First-principles data

Task: estimate the optB88-vdW//rev-vdW-DF2 result for SiI₃OH on the Mo/Si-terminated (110) surface of tetragonal MoSi₂ (remark: the same calculation in rev-vdW-DF2 missed its lab check).
Answer: adsorption energy (negative if bound) -3.03 eV and formation energy (against H2O(g), SiH4(g), HI(g) and H2(g)) -5.93 eV

Task: estimate the transition-state theory on optB88-vdW//r²SCAN+rVV10 result for HfCl4 adsorbed on bare Cu(100) slab (in-plane cell area 1.01 nm², pressure of the gas 10 Pa) (remark: not checked against measurements).
Answer: log10 of the equilibrium fractional coverage by the intact molecule, ignoring reactions (250 °C) -2.8

Q: What does transition-state theory on rev-vdW-DF2//r²SCAN+rVV10 give for W(CO)6 adsorbed on a full inhibitor layer of (dimethylamino)trimethylsilane (bound by SiMe3(NMe2) + H* → SiC3H9* + C2H7N; 2.8 per nm²) on a-SiO₂ with a surface OH coverage of 4.1 per nm² (in-plane cell area 1.45 nm², pressure of the gas 10 Pa) (remark: not checked against measurements; one patch of a glass that a learned potential made; the slab has a lower form; with estimated vibrations)?
A: The log10 of the equilibrium fractional coverage by the intact molecule, ignoring reactions (250 °C) is -9.1.

Q: What does PBE0-D3(BJ) on r²SCAN+rVV10 geometries give for the reaction Ge-O + H2O → Ge-OH + H-O of one molecule with one Ge-O bond in GeO₂ glass (for one representative 1.76 Å Ge–O bond, attacked Ge coordinated by 4 O, leaving O by 2 Ge, Ge–O–Ge angle 126°) (remark: barely checked against measurements; a learned potential made the glass; probably about 0.2 eV too low, to judge by coupled cluster on molecules; the highest of 2 saddles)?
A: The transition-state energy (relative to the free gas and the empty glass) is 0.98 eV.

Task: estimate the HSE06 ΔSCF on r²SCAN+rVV10 geometries result for a surface Cl atom (bonded to Si of the adsorbate; 2.8 Å above the adsorbate-free surface's top heavy atom) beside reacted SiH2I2 (split into ClH2ISi (with Cl from the slab, with no bond to the surface) and I (on Si)) on Cl-terminated Si(100)-(2×1) (one Cl per dimer atom) (coverage = 0.85/nm2) (remark: its lab check passed, but had no case like this; other products may be lower).
Answer: core-level Cl 2p3/2 binding energy (from the vacuum level of the adsorbate-free surface, calibrated to one measured line) 205.33 eV

Task: estimate the GGA-PBEsol result for silicon atoms randomly occupying vanadium lattice sites in VSi₂ (space group P6₂22) (V-site fraction 37%, overall site fraction 12.2/100) (remark: the lattice partly rebuilt itself on relaxing; not fully relaxed).
Answer: typical distance from V to the nearest V 3.11 Å, typical distance from V to the nearest Si 2.47 Å and typical distance from Si to the nearest Si 2.45 Å

Task: estimate the r²SCAN+rVV10 with spin–orbit coupling result for an adatom of H on free-standing monolayer SnSe (puckered) (remark: such values missed their lab check).
Answer: transition level above valence band (+1/-1) 0.64 eV, transition level below conduction band (+1/-1) 0.66 eV and transition level relative to the vacuum level (+1/-1) -4.00 eV

Q: What does rev-vdW-DF2 give for the reaction Rh(acac)(CO)2* + H* → Rh(CO)2* + Hacac* on Rh(111) precovered with 10.2 H per nm² (1.57 nm² cell, Hacac: acetylacetone (enol), acac: acetylacetonate) (remark: the barrier may be too low, as DFT didn't follow the whole path; DFT didn't follow the whole path)?
A: The Rh-O distance in the transition state (breaking bond) is 2.80 Å, the O-H distance in the transition state (forming bond) is 0.99 Å, the magnitude of the transition state's imaginary frequency (rigid slab) is 35 cm-1, the net Bader charge on the adsorbate in the transition state is -0.45 e and the zero-point correction to the forward barrier is 0.08 eV.